compound, space group, case, method, remark, result
copper dialuminide, #140, "randomly distributed substitutional Co on Cu sites, 11.9 defects per 100 lattice sites, i.e. 36% of the Cu sublattice, static lattice, directionally averaged", r2SCAN + Kubo-Greenwood on PBEsol geometries, -, residual resistivity ρ0 22.9 μΩ-cm; ρ_res/c (c = defect concentration) 1.9 μΩ cm per % of sites
cobalt disilicide, #225, "randomly distributed substitutional Sn on Si sites, 5.8 defects per 100 lattice sites, i.e. 9% of the Si sublattice, static lattice, directionally averaged", LDA + Kubo-Greenwood on PBEsol geometries, the extrapolation to zero broadening is over 20% unsure, residual resistivity ρ0 8.3 μΩ-cm; ρ_res/c (c = defect concentration) 1.4 μΩ cm per % of sites
ruthenium, #194, "randomly distributed substitutional Mg on Ru sites, 6.2 defects per 100 lattice sites, static lattice, directionally averaged", LDA + Kubo-Greenwood on PBEsol geometries, -, residual resistivity ρ0 37.2 μΩ-cm; ρ_res/c (c = defect concentration) 6.0 μΩ cm per % of sites
amorphous Ru72Ta18N10, -, "melt-quenched, atoms at rest", r2SCAN + Kubo-Greenwood on PBEsol geometries, this method missed its lab check on glasses; a learned potential made the glass, residual resistivity ρ0 126 μΩ-cm
NiSi, Pnma, "randomly placed Cl atoms on Si sites, 3.1 per 100 lattice sites, or 6% of the Si sites, atoms at rest, averaged over directions", r2SCAN + Kubo-Greenwood on PBEsol geometries, -, residual resistivity ρ0 84.7 μΩ-cm; ρ_res/c (c = defect concentration) 27 μΩ cm per % of sites
tungsten, #229, "randomly distributed substitutional Cu on W sites, 6.0 defects per 100 lattice sites, static lattice, directionally averaged", PBEsol + Kubo-Greenwood, "spin-orbit coupling, which is left out, would probably raise it", residual resistivity ρ0 39.3 μΩ-cm; ρ_res/c (c = defect concentration) 6.5 μΩ cm per % of sites
structurally amorphous Ti₃₆Al₂₄C₄₀, -, "rapidly cooled from the melt, vibrations excluded", r2SCAN + Kubo-Greenwood on PBEsol geometries, this method missed its lab check on glasses; some light atoms bonded to each other; not fully relaxed; a learned potential made the glass, residual resistivity ρ0 265 μΩ-cm
TiN, Fm-3m, "randomly placed S atoms on N sites, 12.0 per 100 lattice sites, or 24% of the N sites, atoms at rest, averaged over directions", PBEsol + Kubo-Greenwood, -, residual resistivity ρ0 88.0 μΩ-cm; ρ_res/c (c = defect concentration) 7.3 μΩ cm per % of sites
structurally amorphous Ti₇₂Al₁₈C₁₀, -, "rapidly cooled from the melt, vibrations excluded", r2SCAN + Kubo-Greenwood on PBEsol geometries, this method missed its lab check on glasses; a learned potential made the glass, residual resistivity ρ0 198 μΩ-cm